Calculated properties

harmonic transition-state theory on rev-vdW-DF2 gives decomposition of adsorbed CH2CHC to adsorbed CH2 and adsorbed CHC on Co/Si-terminated CoSi(100) (remark: this method missed its lab check on barriers) a log10 of the forward rate coefficient in s⁻¹ at 200 °C of -2.0, a log10 of the forward rate coefficient in s⁻¹ at 300 °C of 0.6, a log10 of the forward rate coefficient in s⁻¹ at 400 °C of 2.5 and a log10 of the backward rate constant in site⁻¹ s⁻¹ at 300 °C and unit coverages of 7.0.